Calculated properties

When CaZrO$_3$ [No. 63] is calculated with LDA, the enthalpy of formation is -3.69 eV atom⁻¹. As measured, CaZrO3 (Pnma) has a formation enthalpy of -1766.9 kJ/mol, or -3.6625 eV/atom (298 K).

We ran HSE06 on Sr$_2$Ir$_2$InSi [No. 99] and found that its density of states within about 0.2 eV of the Fermi energy is 0.390 states/eV per atom.

When NaAgCaPbCl$_6$ [No. 146] is calculated with PET-OMat-S (machine-learned potential), the c$_{44}$ is 8.83 GPa, the highest Γ-point phonon frequency of the simulation cell is 220.0 cm-1, the Poisson's ratio (Hill) is 0.366, the polycrystalline P-wave velocity is 3.246 km s⁻¹, the shear sound speed (polycrystalline) is 1.493 km s⁻¹ and the θ$_D$ from elastic constants is 164.6 K.

We ran LDA on Cd$_2$MgSTe$_2$ [No. 119] and found that its lowest zone-centre optic mode frequency (negative when imaginary) is 35.10 cm-1.